{"compound": "CdZn7S5Se3", "space_group": "P3m1", "system": "N substituting for S (site 2 of 5), 1 in 15", "method": "HSE06", "remark": "doubtful: it includes the strain energy of another functional's geometry", "ΔE_sub [eV]": 4.49}